Simulation summary

When CuAg2InP2O8 in C2/m, monoclinic is calculated with DFT-r2SCAN, the formation energy from the elements is -1.7 eV/atom.
We ran DFT-PBEsol on the (110) face of TiFeIrGa in F-43m, cubic (4.2 Å slab) and found that its workfunction is 4.4 eV.